{"formula": "U2RuC2", "sg": "I4/mmm", "case": "(001) surface, 6.2 Å film", "xc": "PBEsol", "remark": "doubtful", "net magnetization [μB/atom]": 0.37}
{"formula": "monoclinic WSnS4", "sg": "No. 12", "case": "nanosheet, 1-layer slab", "xc": "LDA", "remark": "doubtful", "work function [eV]": 6.14}
{"formula": "(1 0 0) tetragonal CoPt8 surface", "sg": "No. 139", "case": "8.2 Å thick layer", "xc": "PBEsol", "net magnetization [μB/atom]": 0.46}
{"formula": "rhombohedral HfNb3O6", "sg": "No. 148", "case": "Ta_Hf, 1 out of 4", "xc": "r2SCAN+D3(BJ)", "cell spin magnetic moment [μB]": 1, "largest local spin magnetic moment μ_spin [μB]": 0.068}
{"formula": "monoclinic titanium diselenide (TiSe2)", "sg": "No. 12", "case": "In_Ti, 1 out of 12", "xc": "HSE06+D3(BJ)", "remark": "doubtful: it includes the strain energy of another functional's geometry", "energy of substitution [eV]": 3.21}
{"formula": "AlB2-type HfB2", "sg": "P6/mmm", "case": "Mn substituting for Hf, 1 in 8", "xc": "HSE06", "density of states within about 0.4 eV of the Fermi energy [states/eV per atom]": 0.089, "cell spin magnetic moment [μB]": 3.551, "largest local spin magnetic moment μ_spin [μB]": 3.992}
{"formula": "(1 0 0) tetragonal RuRhNi2 surface", "sg": "No. 119", "case": "5.4 Å thick layer", "xc": "HSE06", "remark": "doubtful: it includes the strain energy of another functional's geometry", "surface energy σ [J m⁻²]": 2.79}
{"formula": "(0 0 1) monoclinic AuSn3Sb surface", "sg": "No. 14", "case": "5.9 Å thick layer", "xc": "BEEF-vdW", "remark": "doubtful: it includes the strain energy of another functional's geometry", "surface energy σ [J m⁻²]": 0.30}
{"formula": "tetragonal Cs2VOF5", "sg": "No. 107", "xc": "r²SCAN", "unit-cell edge length a [Å]": 6.269, "c [Å]": 9.182, "mass per unit volume [g/cc]": 3.936, "⟨d_NN⟩ [Å]": 2.102, "shortest interatomic distance [Å]": 1.627}
{"formula": "hexagonal RbBrCl2", "sg": "No. 194", "case": "Se_Br, 1 out of 8", "xc": "PBEsol", "energy of substitution [eV]": 1.39}
{"formula": "hexagonal Ti3Ir2NiAl3", "sg": "No. 189", "xc": "r2SCAN+rVV10", "remark": "doubtful: the average over energy may be far from the value at the Fermi level itself, and can even change the other way", "density of states within about 0.4 eV of the Fermi energy [states/eV per atom]": 0.377}
{"formula": "trigonal Ga5AlN3As3", "sg": "No. 156", "case": "Sn_Ga (site 5 of 5), 1 out of 15", "xc": "r²SCAN", "density of states within about 0.4 eV of the Fermi energy [states/eV per atom]": 0.095}
{"formula": "rhombohedral Fe3Te8", "sg": "No. 148", "case": "Ni_Fe, 1 out of 9", "xc": "PBEsol", "density of states within about 0.4 eV of the Fermi energy [states/eV per atom]": 0.692, "cell spin magnetic moment [μB]": 3.688, "largest local spin magnetic moment μ_spin [μB]": 0.648}
{"formula": "rhombohedral NaScBi2O6", "sg": "No. 146", "case": "Sc_Bi^{0} (site 2 of 2), 30-atom supercell, referenced to the pure elements", "xc": "LDA", "remark": "doubtful: it includes the strain energy of another functional's geometry", "formation energy [eV]": -5.40}
{"formula": "(1 0 1) tetragonal Hf4ZnGa surface", "sg": "No. 124", "case": "8.1 Å thick layer", "xc": "r2SCAN+SOC", "remark": "doubtful: it includes the strain energy of another functional's geometry", "surface energy σ [J m⁻²]": 1.93}
{"formula": "(1 0 0) tetragonal Cs2AsF5 surface", "sg": "No. 107", "case": "16.5 Å thick layer", "xc": "PBEsol", "IP [eV]": 6.21}
{"formula": "orthorhombic Pt2CuAl", "sg": "No. 47", "case": "Ag_Cu, 1 out of 8", "xc": "HSE06", "density of states within about 0.4 eV of the Fermi energy [states/eV per atom]": 0.192}
{"formula": "orthorhombic Pd2Ni3GeSi3", "sg": "No. 38", "xc": "PBEsol", "heat of formation [eV/atom]": -0.45}
{"formula": "Au2Ag", "sg": "Pnma", "case": "(100) surface, 11.6 Å film", "xc": "HISS", "density of states within about 0.2 eV of the Fermi energy [states/eV per atom]": 0.255}
{"formula": "B2 NiMn", "sg": "Pm-3m", "case": "Ta substituting for Ni, 1 in 16", "xc": "PBEsol+DMFT", "largest long-lived d-shell local moment in the paramagnetic state [μB]": 3.637, "largest instantaneous d-shell magnetic moment [μB]": 3.770}
{"formula": "NbRu3", "sg": "I4/mmm", "xc": "r2SCAN+SOC", "density of states within about 0.2 eV of the Fermi energy [states/eV per atom]": 1.001, "mean magnitude of the group velocity on the Fermi surface [10⁵ m/s]": 4.805}
{"formula": "Pt2In3", "sg": "P-3m1", "case": "Be substituting for In (11-fold site), 1 in 18", "xc": "MACE-MPA-0 (machine-learned potential)", "energy of substitution [eV]": 0.85}
{"formula": "monoclinic Y5MoWS12", "sg": "No. 5", "xc": "PBEsol", "spin polarization near the Fermi level [%]": 17.24, "largest local spin magnetic moment μ_spin [μB]": 0.403}
{"formula": "MnRhCoSi", "sg": "F-43m", "xc": "PBEsol", "mean atomic volume [Å³ per atom]": 11.9}